Computed values

With PBEsol, we obtain for A15 Mo3Ge an average DOS within approximately ±0.4 eV of the Fermi level of 0.503 states/eV per atom.

Calculations on Co3Ni3Cu2 in Pmm2, orthorhombic (SL with (m, n) = (1, 1)) with MACE-MPA-0 (machine-learned potential) yield a volume per atom of 11 Å3/atom.

Calculations on LaCePt8 in P4/mmm, tetragonal (SL with (m, n) = (1, 1)) with SevenNet-l3i5 (machine-learned potential) yield a bulk elastic modulus of 165 GPa.

Calculations on NbIr3 in P63/mmc, hexagonal with MACE-MPA-0 (machine-learned potential) yield a formation enthalpy of -0.6 eV atom⁻¹.

Calculations on Ba2CPNIBr in Cm, monoclinic (SL with (m, n) = (1, 1)) with MS2 yield a directionally averaged hole effective mass (harmonic mean) of 2.069 mₑ and a median optical excitation energy of 6.712 eV.

Calculations on Cr2Rh in Fd-3m with SCAN yield an average DOS within approximately ±0.4 eV of the Fermi level of 0.797 states/eV per atom.

With MACE-MPA-0 (machine-learned potential), we obtain for Zr2Sc2Co3Ga in P4mm (2 + 2 superlattice) a volume per atom of 17 Å3/atom.

Calculations on Ag2SiTeSe2 in Cmc21, orthorhombic with HSE06 yield a formation enthalpy of -0.3 eV atom⁻¹.

With r2SCAN, we obtain for Ti2Fe4AlGa in Pmma (2 + 2 superlattice) (remark: doubtful) a net spin moment of 0.3 Bohr magnetons per atom.

With PBEsol, we obtain for PtAuAg2 in P-3m1, trigonal (SL with (m, n) = (3, 3)) a volume per atom of 16 Å3/atom.

With r2SCAN, we obtain for Ir4In3Pb3 in P2/m, monoclinic (SL with (m, n) = (1, 1)) an average distance between In and its 6 nearest neighbours of 2.864 angstrom and an average distance between Pb and its 6 nearest neighbours of 2.870 angstrom.

Calculations on Mg3ZnS4 in P-43m, cubic with mBJ yield a lowest photon energy hν with α ≥ 10 μm⁻¹ of 5.274 eV, a reflectance at 589 nm of 10.90 %, a real part of the complex refractive index at 589 nm of 1.986, an extinction coefficient at 589 nm of 0.000, a real part of the complex refractive index at 193 nm of 2.884 and an extinction coefficient at 193 nm of 0.729.